RuCoSi2 (P4/mmm, no. 123), (110) facet, 4.1 Å thick by DFT-PBE → work function 4.98 eV
Nb, (001) slab, thickness ≈ 10 Å, Ag substituted for the outermost Nb by PW91 → work function 4.15 eV